DFT results

Compound & System & Theory & Result \\
\hline
the eighth transition state in the aqueous cleavage of the Si-N bond of Si(NH2)2F-NHSiH3 (a cluster model of silicon nitride) by water (helped by H2PO4⁻) & 3 further explicit waters, etchant at 1 mol/L, associative path; at this point: Si-N breaks & B3LYP-D4/C-PCM & Si-N bond distance (bond to the leaving group) 2.756 Å; magnitude of the imaginary wavenumber 91 cm-1 \\
transition state (TS) of HN(CH$_3$)$_2$(g) + cyclo[OSiH$_2$OSiH$_2$OSiH$_2$](g) → CH$_3$N(CH$_3$)SiH$_2$OSiH$_2$OSiH$_2$OH(g) & singlet path; second reactant: a molecular model of a siloxane ring of three Si; surface modeled: silica & ωB97X-D3(BJ) & forming Si–N bond length 1.84 Å; Mayer bond order (MBO) of the Si–N bond being formed 0.81 \\
first intermediate formed when aqueous HF cleaves the Si-N bond of the silicon nitride model cluster Si(OH)F$_2$-NHSiH$_3$ & 3 further explicit waters, etchant at 1 mol/L, associative path; at this point: adduct & B3LYP-D4/C-PCM & Si-N bond distance (bond to the leaving group) 1.719 Å \\
the second intermediate in the aqueous cleavage of the Si-N bond of Si(NH2)2F-NH2 (a cluster model of silicon nitride) by F⁻ & 3 further explicit waters, etchant at 1 mol/L, associative path; at this point: adduct & B3LYP-D4/C-PCM & Si-N bond distance (bond to the leaving group) 1.756 Å; d(Si–O) of the new bond 1.674 Å; ∠(new bond, bond to LG) 115 degrees \\
first transition state in the aqueous cleavage of the Si-N bond of SiH3-NHSiH3 (a cluster model of hydrogen-rich nitride or polysilazane) by OH⁻ & 3 further explicit waters, etchant at 1 mol/L, associative path; at this point: Si-O forms & B3LYP-D4/C-PCM & Si-N bond distance (bond to the leaving group) 1.730 Å; magnitude of the imaginary wavenumber 78 cm-1; forming Si–O bond distance 2.683 Å; ∠(forming bond, bond to LG) 77 degrees \\
third intermediate in the aqueous cleavage of the Si-N bond of Si(NH2)2F-NHSiH3 (a cluster model of silicon nitride) by HF & 3 further explicit waters, etchant at 1 mol/L, associative path; at this point: adduct & B3LYP-D4/C-PCM & Si-N bond distance (bond to the leaving group) 1.781 Å; d(Si–O) of the new bond 1.759 Å; ∠(new bond, bond to LG) 91 degrees \\
fourth transition state in the aqueous cleavage of the Si-N bond of Si(NH2)(OH)2-NHSiH3 (a cluster model of silicon nitride) by acid hydrolysis with H3O⁺ & 3 further explicit waters, etchant at 1 mol/L, associative path; at this point: Si-N breaks & B3LYP-D4/C-PCM & Si-N bond distance (bond to the leaving group) 2.854 Å; magnitude of the imaginary wavenumber 39 cm-1 \\
transition state of the gas-phase reaction Si(CH3)3(N(CH3)2) + SiH3NHSiH3 → Si(CH3)3(N(SiH3)2) + HN(CH3)2 & singlet path; second reactant: a molecular model of an imide bridge; surface modeled: silicon nitride & ωB97X-D3(BJ) & distance between the Si and N atoms of the bond being broken 1.94 Å; MBO(Si–N) for the breaking bond 0.71; distance between the H and N atoms of the bond being broken 1.84 Å; MBO(H–N) for the breaking bond 0.09; forming Si–N bond length 2.33 Å; Mayer bond order (MBO) of the Si–N bond being formed 0.41 \\
eighth transition state in the aqueous cleavage of the Si-N bond of Si(NH2)2(OH)-NHSiH3 (a cluster model of silicon nitride) by water (helped by H3PO4) & 3 further explicit waters, etchant at 1 mol/L, associative path; at this point: Si-N breaks & B3LYP-D4/C-PCM & Si-N bond distance (bond to the leaving group) 2.475 Å; magnitude of the imaginary wavenumber 164 cm-1 \\
third intermediate in the aqueous cleavage of the Si-N bond of SiF3-NHSi(OH)3 (a cluster model of silicon nitride) by HF & 3 further explicit waters, etchant at 1 mol/L, associative path; at this point: adduct & B3LYP-D4/C-PCM & Si-N bond distance (bond to the leaving group) 1.984 Å; d(Si–O) of the new bond 1.866 Å; ∠(new bond, bond to LG) 88 degrees \\
the first transition state in the aqueous cleavage of the Si-N bond of SiF3-NH2 (a cluster model of silicon nitride) by HF & 3 further explicit waters, etchant at 1 mol/L, associative path; at this point: Si-F forms and 2 H transfers & B3LYP-D4/C-PCM & Si-N bond distance (bond to the leaving group) 1.685 Å; magnitude of the imaginary wavenumber 115 cm-1; forming Si–F bond distance 2.363 Å; ∠(forming bond, bond to LG) 80 degrees \\
the gas-phase reaction Si(CH3)3(NHSi(CH3)3) + Si(OH)(OSiH3)3 → Si(CH3)3(OSi(OSiH3)3) + Si(CH3)3(NH2) & second reactant: a molecular model of a lone silanol; surface modeled: silica & ωB97X-D3(BJ) & Si–N bond distance (reacting bond, first reactant) 1.73 Å; Si–N Mayer bond order in the first reactant (reacting bond) 1.08; net atomic charge on the first reactant's reaction-site Si from Hirshfeld population analysis 0.42 e; H–O bond length (reacting bond, second reactant) 0.96 Å; Mayer bond order (MBO) of the reactive H–O bond in the second reactant 0.93 \\
the gas-phase protolysis SiHCl3 + HN(CH3)2 → SiCl3N(CH3)2 + H2 & - & ωB97X-D3(BJ) & newly formed Si–N bond distance in product 1 1.68 Å; BO_Mayer(Si–N) of the new bond in product 1 1.27; first product's Hirshfeld charge on silicon 0.38 e; interatomic distance for the second product's new H-H bond 0.76 Å; Mayer bond order of the newly formed hydrogen–hydrogen bond in the second product 1.00 \\
the third transition state in the aqueous cleavage of the Si-N bond of Si(NH2)2F-NHSiH3 (a cluster model of silicon nitride) by H2O2 (keeping its O-O bond) & 3 further explicit waters, etchant at 1 mol/L, associative path; at this point: 2 H transfers & B3LYP-D4/C-PCM & Si-N bond distance (bond to the leaving group) 1.719 Å; magnitude of the imaginary wavenumber 555 cm-1 \\
transition state of the gas-phase reaction Si(CH3)3(N(CH3)2) + Si(CH3)(OSiH3)3 → Si(CH3)4 + Si(OSiH3)3(N(CH3)2) & singlet path; second reactant: a molecular model of a methyl; surface modeled: a low-k organosilicate & ωB97X-D3(BJ) & distance between the Si and N atoms of the bond being broken 1.95 Å; MBO(Si–N) for the breaking bond 0.62; distance between the Si and C atoms of the bond being broken 2.47 Å; MBO(Si–C) for the breaking bond 0.33; forming Si–C bond length 2.18 Å; Mayer bond order (MBO) of the Si–C bond being formed 0.68 \\
second intermediate in the aqueous cleavage of the Si-N bond of SiF-NH at a corner of the cage Si4(NH)6, whose other corners bear H (a cluster model of silicon nitride) by HF & 3 further explicit waters, etchant at 1 mol/L, associative path; at this point: adduct & B3LYP-D4/C-PCM & Si-N bond distance (bond to the leaving group) 2.099 Å \\
second intermediate species in Si–N bond rupture via H$_3$PO$_4$ attack on Si(NH$_2$)$_2$F-NHSiH$_3$ (a molecular model of silicon nitride) in water & no further explicit waters, etchant at 1 mol/L, associative path; at this point: adduct & B3LYP-D4/C-PCM & Si-N bond distance (bond to the leaving group) 1.948 Å; d(Si–O) of the new bond 1.665 Å; ∠(new bond, bond to LG) 91 degrees \\
second TS of aqueous Si–N bond scission by the HF/H$_3$O⁺ pair in Si(CH$_3$)$_2$(NH$_2$)-NHSiH$_3$ (a molecular model of SiCN) & 3 further explicit waters, etchant at 1 mol/L, its parts already together, associative path; at this point: H transfer & B3LYP-D4/C-PCM & Si-N bond distance (bond to the leaving group) 1.818 Å; magnitude of the imaginary wavenumber 798 cm-1 \\
second transition state in the aqueous cleavage of the Si-N bond of SiF3-N(SiH3)2 (a cluster model of silicon nitride) by HF with H3PO4 & 3 further explicit waters, etchant at 1 mol/L, its parts already together, associative path; at this point: 2 H transfers & B3LYP-D4/C-PCM & Si-N bond distance (bond to the leaving group) 1.800 Å; magnitude of the imaginary wavenumber 911 cm-1 \\
gas-phase reaction Si(CH3)2(N(CH3)2)2 + SiH(OSiH3)3 → SiH(CH3)2(N(CH3)2) + Si(OSiH3)3(N(CH3)2) & second reactant: a molecular model of a hydride; surface modeled: silica & ωB97X-D3(BJ) & Si–N bond distance (reacting bond, first reactant) 1.73 Å; Si–N Mayer bond order in the first reactant (reacting bond) 1.09; Hirshfeld charge of Si in the first reactant 0.43 e; Si–H bond length (reacting bond, second reactant) 1.47 Å; Mayer bond order (MBO) of the reactive Si–H bond in the second reactant 0.97; net atomic charge of the reacting Si in reactant 2 by Hirshfeld partitioning 0.56 e \\
the fourth intermediate in the aqueous cleavage of the Si-N bond of Si(NH2)3-NHBH2 (a cluster model of SiBN) by HF with H3O⁺ & 3 further explicit waters, etchant at 1 mol/L, its parts already together, associative path; at this point: adduct & B3LYP-D4/C-PCM & Si-N bond distance (bond to the leaving group) 1.815 Å \\
the second intermediate in the aqueous cleavage of the Si-N bond of SiH2(NH2)-NHSiH3 (a cluster model of hydrogen-rich nitride or polysilazane) by HF2⁻ & 3 further explicit waters, etchant at 1 mol/L, associative path; at this point: adduct & B3LYP-D4/C-PCM & Si-N bond distance (bond to the leaving group) 1.848 Å \\
third transition state in the aqueous cleavage of the Si-N bond of Si(NH2)2-NH in the ring Si(NH2)2NH(SiH2NH)2 (a cluster model of silicon nitride) by F⁻ & 3 further explicit waters, etchant at 1 mol/L, associative path; at this point: Si-N breaks & B3LYP-D4/C-PCM & Si-N bond distance (bond to the leaving group) 2.223 Å; magnitude of the imaginary wavenumber 102 cm-1 \\
second intermediate formed during Si–N scission of the Si3N4 model cluster Si(OH)$_2$F-NHSiH$_3$ by HF$_2$⁻ in water & 3 further explicit waters, etchant at 1 mol/L, associative path; at this point: adduct & B3LYP-D4/C-PCM & Si-N bond distance (bond to the leaving group) 2.060 Å \\